Ba<sub>2</sub>AuO<sub>3</sub> (space group Immm) by DFT-HSE06 (remark: without LO-TO splitting) → highest optical phonon frequency at Γ 511 cm^-1
MgLa2GeO6 (space group R-3) by DFT-PBEsol (remark: without LO-TO splitting) → highest optical phonon frequency at Γ 706 cm^-1
SrMg<sub>2</sub>TeO<sub>6</sub> (space group R-3), at 7.5 GPa by DD-RSH-CAM → theoretical electronic band gap 7.45 eV
Sr<sub>2</sub>RuGa (space group R3m), at 4.5 GPa by OFR2 → DOS within ~0.2 eV of E<sub>F</sub> 0.847 states/eV per atom, mean carrier speed at the Fermi energy 3.063 10⁵ m/s